Computed values

In₁₀N₂As₅PSb₂ in Pm by DFT-PBEsol -> density of states within about 0.4 eV of the Fermi level 0.106 states/eV per atom
SrAg5Se4 in Immm, neutral Se vacancy (4-fold site), 30-atom cell by DFT (LDA) -> density of states within about 0.4 eV of the Fermi level 0.285 states/eV per atom
MgScPt in Pnma, neutral Pt vacancy defect, 24-atom cell by DFT-PBEsol -> density of states within about 0.4 eV of the Fermi level 0.714 states/eV per atom
TiPd9Te2 in P4/mmm, neutral Ti-on-Te antisite, 24-atom cell by optB88-vdW -> density of states within about 0.4 eV of the Fermi level 0.697 states/eV per atom
TiRh₂Pd in P4/mmm, neutral Ti-on-Pd antisite, 32-atom cell by r2SCAN+SOC -> density of states within about 0.4 eV of the Fermi level 0.745 states/eV per atom
Zr₅Sb₄ in P6₃/mcm, P incorporated on the Sb sublattice (8-fold site), 1 in 16 by DFT-r2SCAN -> density of states within about 0.4 eV of the Fermi level 0.539 states/eV per atom
PdCu₄ in P4₂/m by MS1 -> density of states within about 0.4 eV of the Fermi level 0.324 states/eV per atom
Lu₃Ni₂PdPb₃ in P6̄2m by DFT-PBEsol -> density of states within about 0.4 eV of the Fermi level 0.444 states/eV per atom, energy of mixing from LuNiPb and LuPdPb in the P-62m structure 27.87 meV/atom